Calculated properties

* Ti2WRh (space group P4/mmm), (110) surface, 6.6 Å film: HSE06 calculated band gap 0.00 eV
* orthorhombic BaRhCuSn2 (space group F222, #22): SG4 calculated band gap 0.00 eV
* AuBiO2, (001) surface slab, ~12 Å thick, indexed on the ordered crystal's axes: HISS calculated band gap 2.56 eV
* triclinic Ni3Sn4 (space group P-1, #2): r2SCAN calculated band gap 0.00 eV; vs experimental value: Ni3Sn4 (C2/m): band gap = 0 eV (metallic, no gap)